Calculated properties

monoclinic HfO2, tin-vacancy pair (Sn_Hf–v_O), on the O site with 3 Hf neighbours at a mean 2.08 Å, net spin 0 μB at charge +2 and 1 μB at charge +1, in a metastable form at charge +1 by DD-r2SCAN (remark: one charge is never the lowest (negative U); such values missed their lab check) -> reorganization energy in charge state +2, from the optimized geometry of charge state +1 1.69 eV, SHR in charge state +2, from the geometry of charge state +1 53, effective vibrational quantum ħΩ at charge +2 along the generalized coordinate Q between charge states +2 and +1 28 meV, reorganization energy in charge state +1, from the optimized geometry of charge state +2 1.58 eV, SHR in charge state +1, from the geometry of charge state +2 49, effective vibrational quantum ħΩ at charge +1 along the generalized coordinate Q between charge states +2 and +1 29 meV